{"compound": "low-density a-InGaZnO4 (ρ = 5.24 g/cm³)", "system": "Zn atom (bonded to 4 O; to 3 O without the defect; 2.79 Å from the defect) at interstitial H (charge -1; as a hydroxyl; nearest metals Ga at 2.5 Å, In at 2.6 Å, Zn at 2.8 Å, In at 3.0 Å and In at 3.1 Å)", "method": "LAK on r²SCAN geometries", "remark": "such values missed their lab check; a learned potential made the glass; metals trap two of the electrons, and in HSE06 such forms are almost never as stable as charge +1", "C_Q(⁶⁷Zn) [MHz]": 47.3}